Calculated properties

dissociation of SiI₂N(C(CH₃)(NCH₃))(CH₃)* into Me-amd* and SiI₂* on Co/Si-terminated CoSi₂(110), Me-amd: N,N'-dimethylacetamidinate
functional: RPBE//rev-vdW-DF2
forward barrier Ea,fwd, referenced to the adsorbed reactant: 0.49 eV